RPBE predicts that O-vacancy defect near the interface of an amorphous ZrO$_2$ film on amorphous Al$_2$O$_3$ (1.8 Å into the amorphous ZrO2 from interface 1, total charge 0, reaction: the O vacancy + H2 → 2 H on its cations) (remark: one path at one site in one model; not checked against measurements) has an energy change from the isolated neutral site and gaseous H$_2$ to the final state of -0.28 eV.